According to r2SCAN+rVV10, Ag-substituted m-phase HfO$_{2}$ (P21/c) with an Ag cation fraction of 6.25% and a compensating O-vacancy fraction of 4.69% (stress-free, one quasi-random Hf30Ag2O61 cell) has a mean q$_{B}$(Ag) of 0.62 e, a mean q$_{B}$(Hf) of 2.71 e and a mean q$_{B}$(O) of -1.35 e.